Simulation summary

Compound & System & Method & Remark & Result \\
\hline
α-cristobalite SiO$_{2}$(101) surface with 4.9 single silanol groups per nm² & band of the O-H stretch of hydrogen-bonded OH2 bonded to La (one mode per cell) at the reacting site after the step La-O-H* + Hf(NMe2)4 → La-O-Hf(NMe2)3* + HNMe2 (earlier: LaCp3 binds at O-H and loses Cp as CpH, then H2O replaces the grafted group's Cp with OH, releasing CpH (twice)), lateral cell size 1.6 nm² & r2SCAN+rVV10 & other bonds also changed, which the equation doesn't show; the product may have lower forms & mean internuclear distance r of the bonds taking part in the stretch 0.995 Å; axial component of the bond's Cartesian interatomic force constant 35.7 eV/Å²; d(H···O) 1.72 Å \\
OH-covered monoclinic HfO$_{2}$($\bar{1}$11) (2.3 terminal OH nm⁻², 2.3 bridging OH nm⁻²) & band of the Hf-O stretch of OH bonded to two Hf (the lower in wavenumber of 2 such; one mode per cell) at the reacting site after the step O-H* + HfCl4 → O-HfCl3* + HCl, lateral cell size 1.3 nm² & DFT (PBEsol) & the product may have lower forms & mean internuclear distance r of the bonds taking part in the stretch 2.143 Å \\
H-terminated Si(100)-(2×1) (one H per dimer atom) & band of the symmetric Si-Cl stretch of Cl bonded to Si (mixed with the Si-Si stretch of Si bonded to three Cl and Si; motion of the slab's own bonds; one mode per cell) at the reacting site after the step Si-H* + SiCl4 → Si-SiCl3* + HCl, lateral cell size 1.2 nm² & DFT (PBEsol) & the product may have lower forms & mean internuclear distance r of the bonds taking part in the stretch 2.055 Å \\
uncovered (111) face of iridium & band of the C-H stretch of CH3 bonded to N (the lower in wavenumber of 2 such; 2 modes per cell) at the reacting site after the step SiMe3* → SiMe2* + Me* (earlier: SiMe3(NMe2) dissociates at its bond to NMe2), lateral cell size 1.0 nm² & rev-vdW-DF2 & the product may have lower forms & mean internuclear distance r of the bonds taking part in the stretch 1.113 Å \\